According to PBEsol+SOC, Pb2CrO4 (I4/mmm) has a calculated VBM–CBM gap of 0.0 eV.

According to r2SCAN, KICl2 (P63/mmc) has a me* of 0.90 m₀.

According to r2SCAN, NaHF (C2/m) has a heat of formation of -1.9 eV/atom.

According to LDA, CaP2O6 (C2/m) has a heat of formation of -2.6 eV/atom. Measurements on CaP2O6 (amorphous) find a formation enthalpy of -587 kcal/mol, or -2.828 eV/atom (298 K).